According to HSE, C in an interstitial position in rock-salt PbSe in Fm-3m has a shortest C–Se separation, defect charge +4 of 2.00 angstrom, a shortest C–Se separation, defect charge +2 of 1.98 angstrom, a shortest C–Se separation, defect charge 0 of 1.83 angstrom and a shortest C–Se separation, defect charge -2 of 1.91 angstrom.
At the DD-RSH-CAM level, C in an interstitial position in tetragonal MgZnSe2 in P-4m2 (alloy with ordered site occupancies) (remark: this charge state isn't settled) shows a shortest C–Se separation, defect charge +3 of 1.89 angstrom, a shortest C–Zn separation, defect charge +1 of 1.92 angstrom, a shortest C–Se separation, defect charge 0 of 1.83 angstrom, a shortest C–Se separation, defect charge -1 of 1.91 angstrom and a shortest C–Zn separation, defect charge -2 of 1.93 angstrom.